Compound; Space group; Case; Method; Remark; Cell volume per atom [A^3/atom]
rhombohedral Cd₃PbS₂Te₂; R3m, rhombohedral; -; r2SCAN; -; 32.1
orthorhombic TaW₃; Immm, orthorhombic; (100) in-plane biaxial strain of -3%; PBEsol; -; 15.6
triclinic C₄H₁₂F₄O₂Te₂Sn₂; P-1, triclinic; -; HSE06+D3; -; 12.9
triclinic Co₈P₈Te₅Se₃; P1, triclinic; -; r2SCAN; doubtful: the cell isn't fully relaxed; 16.1
SrIrGe3; I4mm; -; r2SCAN; -; 20.3
cubic Fr₂AgCl₆; Fm-3m, cubic; P = 6 GPa; PET-MAD-S 1.6 (machine-learned potential); -; 25.5
monoclinic Sr₂ZrNbO₆; C2/m, monoclinic; -; SOGGA11; -; 13.8
In2Ga3Sb5; Cm; -; PBEsol; -; 30.9
cubic TiIrCoAl; F-43m, cubic; -; LDA; -; 12.8
tetragonal Mn₆ZnSnN₂; P4/mmm, tetragonal; [100] axis strained uniaxially by +2%; r2SCAN; -; 13.2
orthorhombic InSe; Pnnm, orthorhombic; -; LDA; -; 24.9
tetragonal Cu₂CdGeTe₄; I-42m, tetragonal; [001] axis strained uniaxially by +1%; GAM; -; 31.7
trigonal Ni₃CuAl₂; P3m1, trigonal; (11-20) in-plane biaxial strain of -1.2%; PBEsol; -; 11.6
orthorhombic MoPd₄Ag; Pmmm, orthorhombic; -; EAM (force field); -; 15.6
In4SbSe3; I4/mmm; -1% biaxial strain in the (001) plane; r2SCAN; -; 25.5
monoclinic SiCP₂; P2/m, monoclinic; -; PBEsol; -; 13.5